- hydroxylated wurtzite ZnO(0001), with 5.6 bridging OH per nm², O atom (in C5H13InNO; bonded to H and In, and to Zn of the surface; accepting an H bond from O) of the adsorbed product of the step O-InMe(dmp)* + H2O → O-In(OH)(dmp)* + CH4 (earlier: InMe2(dmp) binds at O-H and loses Me as CH4; dmp = 3-dimethylaminopropyl), coverage 0.92 per nm²: r2SCAN ΔSCF on r2SCAN+rVV10 geometries (remark: its lab check passed, but had no case like this; the slab has an unscreened polarization field; the slab's own field lowers the top's lines by roughly 0.2 eV against the substrate's; the product may have lower forms) core-level O 1s binding energy (from the vacuum level of the adsorbate-free surface, calibrated to one measured line) 534.07 eV, core-level O 1s binding-energy shift (relative to the substrate's own line) 0.79 eV, initial-state part of the O 1s shift (relative to the substrate's own line) -0.15 eV
- gaseous Ti(NHMe)(OMe)3, name: trimethoxo(methylamido)titanium: G0W0@ωB97X-D3(BJ)//ωB97X-D3(BJ) (remark: not checked against measurements) binding energy of occupied level 7 (counted from the highest, with levels of like energy grouped) 11.8 eV, binding energy of occupied level 8 (counted from the highest, with levels of like energy grouped) 14.1 eV, binding energy of occupied level 9 (counted from the highest, with levels of like energy grouped) 14.6 eV, binding energy of occupied level 10 (counted from the highest, with levels of like energy grouped) 15.0 eV, binding energy of occupied level 11 (counted from the highest, with levels of like energy grouped) 15.0 eV, binding energy of occupied level 12 (counted from the highest, with levels of like energy grouped) 15.2 eV